HSE06 on r²SCAN geometries gives an O atom (bonded to 1 In and 3 Zn at 1.97 to 2.11 Å) in amorphous InGaZnO₄ quenched at 270 K/ps (quenched sample no. 6, free of defects) (remark: such values missed their lab check; a learned potential made the glass) a C_Q(¹⁷O) of 1.60 MHz.
r²SCAN gives an O atom (neighbours Zn at 2.01 Å (which has 4 O), Zn at 2.04 Å (4 O), Zn at 2.06 Å (4 O), In at 2.08 Å (4 O); 2.42 Å from the defect) at an O vacancy holding one H (charge +1; as H on metal; the missing O was bonded to 2 In and 2 Zn; nearest metals Zn at 2.0 Å, In at 2.3 Å, Zn at 2.4 Å, In at 2.5 Å and Zn at 2.9 Å) in amorphous In-Ga-Zn oxide (In:Ga:Zn = 5:1:6) (remark: such values missed their lab check; a learned potential made the glass; the sign means little, as η is near 1) a C_Q(¹⁷O) of -2.73 MHz and an asymmetry parameter η of the electric field gradient tensor of 0.92.
HSE06 on r²SCAN geometries predicts that an O atom (bonded to 1 In, 1 Ga and 1 Zn; 3.94 Å from the defect) at an O vacancy (charge +2; the missing O was bonded to 3 In; nearest metals In at 2.2 Å, In at 2.9 Å, In at 3.0 Å, Zn at 3.1 Å and Ga at 3.6 Å) in amorphous In-Ga-Zn-O (In:Ga:Zn = 2:1:2) (remark: such values missed their lab check; a learned potential made the glass) has a C_Q(¹⁷O) of 6.14 MHz.
HSE06 on r²SCAN geometries predicts that an O atom (bonded to 3 In and 1 Zn at 1.93 to 2.51 Å) in amorphous In-Ga-Zn oxide (In:Ga:Zn = 2:1:1) (defect-free, quenched sample 1) (remark: such values missed their lab check; a learned potential made the glass) has a C_Q(¹⁷O) of -3.58 MHz.
LAK on r²SCAN geometries predicts that an O atom (bonded to 4 Zn at 1.95 to 2.14 Å) in amorphous In-Ga-Zn-O (In:Ga:Zn = 1:1:2) (quenched sample no. 2, free of defects) (remark: such values missed their lab check; a learned potential made the glass) has a C_Q(¹⁷O) of 3.14 MHz.
HSE06 on r²SCAN geometries gives an O atom (bonded to 4 In; 3.17 Å from the defect) at an O vacancy holding one H (charge +1; as H on metal; the missing O was bonded to 3 In; nearest metals In at 1.9 Å, In at 2.3 Å, In at 2.4 Å, In at 3.4 Å and In at 4.0 Å) in amorphous In2O3 (remark: such values missed their lab check; a learned potential made the glass) a C_Q(¹⁷O) of 1.43 MHz.
r²SCAN gives an O atom (bonded to 2 Ga and 2 Zn; 2.90 Å from the defect) at an O vacancy holding one H (charge +1; as H on metal; the missing O was bonded to 2 Ga and 1 Zn; nearest metals Ga at 1.8 Å, Zn at 1.9 Å, Zn at 2.5 Å, Ga at 3.2 Å and Zn at 3.6 Å) in a-Ga-Zn-O (cation ratio Ga:Zn = 1:2) (remark: such values missed their lab check; a learned potential made the glass; includes a lasting rearrangement of the glass) a C_Q(¹⁷O) of -2.92 MHz and an asymmetry parameter η of the electric field gradient tensor of 0.37.